DFT results

Calculations on the (100) face of Ta₆Nb₅ (C2/m) (5.9 Å thick layer) with r2SCAN+rVV10 yield a work function Φ of 3.65 eV.
Calculations on the (11-20) face of YNi₂CuGa₄ (R-3m) (8.1 Å thick layer) with HSE06 yield a work function Φ of 4.27 eV.
With vdW-DF-cx, we obtain for a (100) film of Mn₃Ga₂Al₂ (thickness t ≈ 8 Å (ordered-cell indices), In substitution at the outermost Al sites) a work function Φ of 4.54 eV.
Calculations on the (100) face of RhZn₈ (I4/mmm) (8.2 Å thick layer) with PBEsol yield a work function Φ of 3.97 eV.
With SCAN+rVV10, we obtain for the (100) face of Ni₃Ge (I4/mmm) (3.6 Å thick layer) a work function Φ of 4.84 eV.
With LDA, we obtain for the (101) face of Ta₂Rh₂In (I4/mmm) (9.3 Å thick layer) a work function Φ of 4.14 eV.
Calculations on the (001) face of TiCuSb (I4/mmm) (13.4 Å thick layer) with HSE06 yield a work function Φ of 3.67 eV.
Calculations on Nb_Mo⁰ (next to 6 Se) in a sheet of NbMo₄SSe₉ (30-atom supercell) with HSE06 (remark: doubtful) yield a work function Φ of 5.80 eV.
With r²SCAN, we obtain for the (110) surface of Y4NbN5 (I4) (5.3 Å film) a work function Φ of 2.50 eV.
Calculations on the (101) face of Ru₂PtAl₃ (P4/mmm) (5.7 Å thick layer) with r²SCAN yield a work function Φ of 3.97 eV.
Calculations on the (11-20) surface of Hf2CBi (P63/mmc) (5.1 Å film) with AM05 yield a work function Φ of 3.61 eV.
With r2SCAN+SOC, we obtain for the (10-10) face of Ti₃Mo₃Ge₂Si (P-62m) (12.0 Å thick layer) a work function Φ of 4.20 eV.
With LDA, we obtain for Ge_Te⁰ in a sheet of GeTe (germanium telluride) (36-atom supercell) a work function Φ of 4.75 eV.
With v2-sregTM, we obtain for the (0001) surface of Ir2In3 (P-3m1) (5.5 Å film) (remark: doubtful) a work function Φ of 4.60 eV.
With HSE06, we obtain for the (11-20) surface of CuTiGe (P63mc) (4.1 Å film) a work function Φ of 4.24 eV.
Calculations on the (100) face of TaMo (P4/nmm) (8.0 Å thick layer) with vdW-DF3-opt1 yield a work function Φ of 4.14 eV.